Calculated properties

HSE run on theta-Al2O3 (C2/m, monoclinic), H_i-Ga_Al pair, charge 0, spin 1/2, on the Al site with 4 O at a mean 1.77 Å, about C1 symmetry, nucleus: O with 1 Ga at 1.83 Å and 2 Al at 1.83 to 1.86 Å, 2.24 Å from the atom with the most spin (remark: this charge is never the stable one) finished: smallest-magnitude principal value of the ¹⁷O hyperfine tensor = -41.2 MHz, ¹⁷O principal hyperfine coupling constant (middle by magnitude) = -41.5 MHz, largest-magnitude principal value of the ¹⁷O hyperfine tensor = -67.8 MHz, A_iso^core(¹⁷O) = 6.31 MHz